Computed values

- Ga26SnN27 [Fm-3m]: r²SCANh magnetization M 0.00 μ_B/atom
- B2 cadmium monoxide: r²SCAN magnetization M 0.00 μ_B/atom
- Hf<sub>2</sub>ReAg [#225]: r²SCAN magnetization M 0.00 μ_B/atom
- Ba<sub>2</sub>ScPt<sub>7</sub>As<sub>3</sub> [#119]: r²SCAN magnetization M 0.00 μ_B/atom